Computed values

With RPBE//rev-vdW-DF2, we obtain for CH$_3$C(C)CHC(C)CH$_2$ adsorbed on Ru(0001) with an O precoverage of 3.9 nm⁻² (cell cross-section 1.02 nm^2) (remark: the same calculation in rev-vdW-DF2 missed its lab check on clean surfaces) a formation energy referenced to gas-phase CH$_4$ and H$_2$ of 8.95 eV and a ΔΔE_ads vs. clean surface (positive = weaker binding) of 1.01 eV.
Calculations on Ca and Ti co-doped wurtzite GaN (16.7% and 16.7% of cation sites, respectively) (relaxed lattice parameters and positions (zero stress), one Ga$_{32}$Ca$_8$Ti$_8$N$_{48}$ SQS, no configurational averaging) with GGA-PBEsol (remark: not checked against measurements) yield a piezoelectric coupling coefficient k$_t$^2 of 4.3 %.
With scalar-relativistic LDA, we obtain for a single gas-phase pair of neutral Nb and Bi atoms (lowest-lying state found, central collision (b = 0), energy in the centre-of-mass frame) (remark: not checked against measurements; lacks spin-orbit coupling, which matters here) a closest-approach distance at 1 eV of 2.009 Å, a closest-approach distance at 3 eV of 1.937 Å, a closest-approach distance at 10 eV of 1.779 Å, a closest-approach distance at 30 eV of 1.558 Å and a closest-approach distance at 100 eV of 1.264 Å.
With r²SCAN, we obtain for F on O's site in amorphous In-Ga oxide (In:Ga = 1:2) (at an O site originally bonded to Ga at 1.84 Å, In at 2.11 Å, In at 2.19 Å) (remark: a learned potential made the glass; not checked against measurements; one site in one model) a (+1/-1) charge transition level below the CBM of -0.44 eV.
With DFT-LDA, we obtain for NaCl-type Al$_{0.67}$Sc$_{0.33}$N with beryllium substituting for 12.5% of the cations and charge-balancing vacancies at 4.17% of the nitrogen positions (relaxed lattice parameters and positions (zero stress), one Al$_{26}$Sc$_{16}$Be$_6$N$_{46}$ SQS, no configurational averaging) (remark: the same calculation in r2SCAN+rVV10 missed its lab check) an energy relative to the wurtzite-type (B4) structure of 1.0 meV per formula unit.
With r²SCAN+rVV10, we obtain for a neutral Ga atom on Ge's site in hydrogen-covered germanium (001) 2×1 surface (periodic surface cell, 1.28 nm²) a d$_{avg}$ of the Ga–host bonds with Ga in atomic layer 6 of 2.43 Å, a mean length of the Ga atom's bonds to the host (in the ninth atomic layer) of 2.43 Å and a mean length of the Ga atom's bonds to the host (in the top atomic layer, without that site's H) of 2.42 Å.
Calculations on the $\mathrm{S_{O}}$–$\mathrm{Zr_{Si}}$ pair in alpha-quartz silicon(IV) oxide in P3$_2$21, trigonal (charge 0, atom: O with 1 Si at 1.60 Å and 1 Zr at 1.94 Å, 1.9 Å from the defect) with HSE06 ΔSCF on r²SCAN geometries (remark: such values missed their lab check) yield an O 1s core-level shift (CLS) referenced to the ideal bulk crystal of -1.09 eV.
Calculations on the reaction Si(CH3)(N(C(CH3)(NCH3))(CH3))* → Me-amd* + SiCH3* on Cu(111) (Me-amd: N,N'-dimethylacetamidinate) with harmonic transition-state theory on r²SCAN+rVV10//rev-vdW-DF2 (remark: the same calculation in rev-vdW-DF2 missed its lab check on barriers) yield a log10 of the forward rate constant in s⁻¹ at 200 °C of 8.2, a log10 of the forward rate constant in s⁻¹ at 300 °C of 8.9, a log10 of the forward rate constant in s⁻¹ at 400 °C of 9.4 and a log₁₀(k_−1/s⁻¹), reverse step, per site with θ = 1 for each reacting adsorbate, T = 300 °C of 9.4.
Calculations on the (110) facet of orthorhombic zirconium disilicide (ZrSi$_2$) in Cmcm, orthorhombic (outer planes as cut: Si/Si/Si/Si at depths of 0.0/0.7/1.1/1.8 Å, axes: 3.7 × 14.8 × 3.7 Å) with rev-vdW-DF2 (remark: not checked against measurements) yield a work function of 4.99 eV. Measurements on ZrSi2 (Cmcm) find a work function of 3.95 eV.
With r²SCAN, we obtain for wurtzite AlN alloyed with Y at 16.7% of the cation sites (biaxially strained (+2%) (0001) film, single Al$_{40}$Y$_8$N$_{48}$ SQS, coherent polarization reversal through the layered hexagonal phase) (remark: not checked against measurements) a switching barrier E$_b$ of 283.3 meV per formula unit and an energy of the switched state referenced to the as-built state, dopants staying on the same sites of 3.0 meV per formula unit.
With r²SCAN, we obtain for the $\mathrm{H_{i}}$ defect in 2H-tungsten(IV) sulfide in P6$_3$/mmc, hexagonal (2H polytype, at the measured lattice, charge 0, Cs symmetry, local vibrational mode: the highest of 4, mainly a stretch of S-H) a mode kinetic energy fraction on the defect H of 0.98, a modal KE fraction (S neighbour, 1.43 Å from defect H) of 0.02 and a vibration angle of the defect's H atom with respect to the c-axis of 45 °.
With r²SCAN+rVV10, we obtain for the removal of one surface atom as SiF4(g) on initially bare Si(100), with buckled dimers (p(2×2)), after adsorbing 8.5 F per nm² (1.18 nm² cell) (remark: not checked against measurements; a rebuilt layer, which a real surface needn't reach; an upper bound) a minimum removal energy over the sites sampled, any ligands coming from the surface of 3.40 eV.
With HSE06 on r²SCAN geometries, we obtain for Ge:As (Fd-3m, [As] = 8.1×10²⁰ cm⁻³, 1.85% of Ge sites) (periodic dopants in charge state q = 0, undoped lattice parameters from r2SCAN, w/o SOC, CB edge taken as E$_c$(L)) (remark: not checked against measurements; the band edge that is followed isn't the host's outermost in this method) a theoretical band gap E$_g$ of the undoped host of 0.752 eV.
Calculations on an O atom (bonded to 3 In; 3.14 Å from the defect) at an O vacancy (charge +2; the missing O was bonded to 3 In; nearest metals In at 1.7 Å, In at 2.3 Å, In at 2.4 Å, In at 3.1 Å and In at 3.3 Å) in amorphous indium gallium zinc oxide with an atomic ratio of In:Ga:Zn = 10:1:1 with r²SCAN (remark: not checked against measurements; a learned potential made the glass; includes a lasting rearrangement of the glass; without the cell's charged background, about 0.2 eV higher per unit of positive charge; with the core hole its sign may differ) yield an initial-state O 1s core-level binding energy shift relative to the O average in the defect-free film of -0.20 eV and an initial-state oxygen 1s core-electron binding energy minus that of the same atom without the defect of -0.30 eV.
Calculations on an In atom (bonded to 6 O; 3.56 Å from the defect) at interstitial H (charge +1; as a hydroxyl; nearest metals Zn at 2.5 Å, In at 2.6 Å, In at 2.6 Å, Zn at 2.6 Å and Zn at 2.9 Å) in a-InZnO (In:Zn = 1:1) with LAK on r²SCAN geometries (remark: such values missed their lab check, which had only other elements; a learned potential made the glass; includes a lasting rearrangement of the glass; the sign means little, as η is near 1) yield a C_Q(¹¹⁵In) of -174 MHz.
With r²SCAN, we obtain for an O atom (bonded to 1 In and 2 Zn; to 2 In and 2 Zn without the defect; 3.30 Å from the defect) at an O vacancy holding one H (charge +1; as H on metal; the missing O was bonded to 1 In, 1 Ga and 1 Zn; nearest metals In at 1.8 Å, Zn at 2.5 Å, Ga at 2.6 Å, In at 3.2 Å and Zn at 3.4 Å) in amorphous indium gallium zinc oxide with an atomic ratio of In:Ga:Zn = 1:1:4 (remark: not checked against measurements; a learned potential made the glass; without the cell's charged background, about 0.2 eV higher per unit of positive charge; with the core hole its sign may differ) an initial-state O 1s core-level binding energy shift relative to the O average in the defect-free film of 0.12 eV and an initial-state oxygen 1s core-electron binding energy minus that of the same atom without the defect of 0.03 eV.
Calculations on t-Hf$_{0.5}$Zr$_{0.5}$O$_2$ (space group P42/nmc) with 6.25% Sn on cation sites and 3.12% uncompensated V_O per O site (relaxed lattice parameters and positions (zero stress), one Hf$_{15}$Zr$_{15}$Sn$_2$O$_{62}$ SQS, no configurational averaging) with HSE (remark: not checked against measurements; the tetragonal cell is distorted, and is tetragonal only on average) yield an orientationally averaged ε$_∞$ of 4.70.
With transition-state theory on optB88-vdW//r²SCAN+rVV10, we obtain for MoO2Cl2 adsorbed on clean C54-TiSi$_2$(001) surface (simulation cell cross-section 1.57 nm²) (remark: not checked against measurements; the slab has a lower form) an Arrhenius E$_a$ for molecular desorption at 250 °C of 5.13 eV, a log10[k$_{des}$,mol (s⁻¹)] at 150 °C of -42.1, a log10[k$_{des}$,mol (s⁻¹)] at 250 °C of -30.4, a log10[k$_{des}$,mol (s⁻¹)] at 350 °C of -22.5 and a log10[k$_{des}$,mol (s⁻¹)] at 450 °C of -16.8.
Calculations on the reaction AlH(CH3)F* → AlH(CH3)* + F* on Al/Ir-terminated IrAl(110) with rev-vdW-DF2 (remark: this method missed its lab check; the saddle has no imaginary mode on a rigid slab) yield an apparent activation barrier, referenced to the gas-phase reactant of -2.08 eV.
Calculations on Al(C2H5)(hfac) adsorbed on Al-terminated θ-CuAl2(001) (hfac: hexafluoroacetylacetonate) with rev-vdW-DF2 yield a max. O-C bond length (adsorbate) of 1.46 Å and a max. C-F bond length (adsorbate) of 1.36 Å.
Calculations on the gas-phase abstraction Ir(EtCp)(chd) + H → Ir(cyclo[CH2CHCHCHCHCH])(EtCp) + H2 (chd: 1,3-cyclohexadiene) with ωB97M-V//ωB97X-D3(BJ) (remark: this method missed its lab check on transition metals' reaction enthalpies) yield a 298 K reaction enthalpy of -54.1 kJ/mol, a reaction free energy ΔG at 100 °C and 1 bar of -66.7 kJ/mol, a reaction free energy ΔG at 200 °C and 1 bar of -70.4 kJ/mol, a reaction free energy ΔG at 300 °C and 1 bar of -74.3 kJ/mol and a reaction free energy ΔG at 400 °C and 1 bar of -78.2 kJ/mol.
With CCSD(T)//ωB97X-D3(BJ), we obtain for the reaction NiPr$_2$(g) + e⁻ → CH$_3$CHNCH(CH$_3$)$_2$(g) + CH$_3$⁺(g) + 2e⁻ (parent molecule: diisopropylaminyl radical) (remark: not checked against measurements) a 0 K thermochemical threshold energy of 10.55 eV.
With ωB97M(2) with measured sublimation enthalpies and rev-vdW-DF2's formation energy of the solid, we obtain for the reaction 3 MoI4(g) + 1/2 Si2Cl6(g) + 3/2 H2(g) → Mo3Si(s) + 6 I2(g) + 3 HCl(g) (remark: the same calculation in ωB97M-V missed its lab check) a 298 K reaction enthalpy of 3.10 eV.
With ωB97M-V/SMD//B3LYP-D4 with 12 explicit outer waters, we obtain for aqueous [Ni(C8H4O4)(H2O)5] (octahedral, triplet, ligand bound by 1 carboxyl O; ligand, in any protonation state: phthalate) a total charge on the outer waters from IAO population analysis of 0.04 e.